Computed values

compound	space group	system	theory	result
C2TiV3	P3m1	-	PBEsol	density of states within about 0.2 eV of the Fermi energy 0.821 states/eV per atom; Drude ħω_p (rms average over x, y and z) 2.898 eV; bare in-plane plasma frequency ω_p,ab 3.064 eV; Drude plasma energy ħω_p along the c axis 2.535 eV; product of resistivity and electron mean free path, averaged over directions 13.17 10⁻¹⁶ Ω m²; resistivity–mean free path product in the basal plane 11.83 10⁻¹⁶ Ω m²
tetragonal CuO2Sr	-	+2.25% uniaxial strain along [100], other dimensions held	r2SCAN+D3(BJ)	density of states within about 0.2 eV of the Fermi energy 0.179 states/eV per atom; average Fermi velocity 6.781 10⁵ m/s
TaNb2Ti2N5	P3m1	-	optB88-vdW	density of states within about 0.2 eV of the Fermi energy 0.525 states/eV per atom
Co3CuNbTa	R3m	+3% biaxial strain in the (0001) plane	SG4	density of states within about 0.2 eV of the Fermi energy 1.135 states/eV per atom; strain energy 28.82 meV atom⁻¹; average in-plane stress (σ_xx + σ_yy)/2 (tensile > 0) 11.90 GPa